Computed values

hexagonal La2O3 in P-3m1, Hf on La's site next to a vacancy of La, charge +1, spin 1/2, about C1 symmetry, nucleus: La with 7 O at 2.28 to 2.80 Å, 4.0 Å from the atom with the most spin | HSE (remark: a lower, rearranged state exists; the isotropic part lacks core polarization) | eigenvalue of the ¹³⁹La hyperfine interaction tensor with the smallest absolute value -1.78 MHz | intermediate-magnitude principal value of the ¹³⁹La hyperfine tensor -4.34 MHz | largest-magnitude principal value of the ¹³⁹La hyperfine tensor -4.70 MHz